| crystal | space group | case | functional | remark | result |
|---|---|---|---|---|---|
| ordered HfGe1.5Si0.5N4 | Cm | In dopant on a Ge site (3-fold site), sublattice concentration 1/6 | r²SCAN+D3(BJ) | - | substitution energy E_sub 1.36 eV |
| ordered AlP0.25As0.25Sb0.5 | Cm | (010) facet, 8.3 Å thick | r2SCAN | - | E_vac − E_VBM 5.41 eV |
| hexagonal gadolinium indate | - | - | SevenNet-l3i5 (machine-learned potential) | - | formation energy per atom -2.54 eV/atom |
| Y6Mn2Al2PS13 | P1 | - | HSE06 | not the ground state | largest local magnetic moment (spin contribution) 4.360 Bohr magnetons |
| Cs2PdH4 (cesium palladium hydride) | P42/mnm | (100) facet, 9.2 Å thick | PBEsol | - | E_vac − E_VBM 4.25 eV |
| Y2CuAl3 | P3m1 | (11-20) surface, 6.6 Å film | r2SCAN | - | calculated band gap 0.00 eV |
| Ni2Cu5MnCa4As8 | I-42m | - | PBEsol | - | mean atomic volume 17.0 A^3/atom |
| Ga3NP2 | I-4m2 | (100) facet, 5.5 Å thick | r2SCAN | - | E_vac − E_CBM 4.66 eV |
| IrCoGa2 intermetallic | P4/mmm | (110) facet, 6.3 Å thick | LDA | - | electronic density of states near the Fermi level (within about 0.2 eV) 0.907 states/eV per atom; near-EF spin polarization -39.95 %; largest local magnetic moment (spin contribution) 0.519 Bohr magnetons |
| MnBaP2S8 | P-3 | (10-10) facet, 10.0 Å thick | LDA | - | E_vac − E_VBM 5.91 eV |
| PdAg4Sn intermetallic | - | (100) film, ≈9-Å-thick layer with the outermost Ag substituted by Ni, indices in the ordered crystal's lattice basis | r2SCAN | - | electronic density of states near the Fermi level (within about 0.2 eV) 0.567 states/eV per atom |
| YScIn2N4 | Cmmm | neutral O interstitial, 32-atom cell | HISS | - | calculated largest gap near EF 1.942 eV; calculated E_LUMO − E_HOMO 1.942 eV |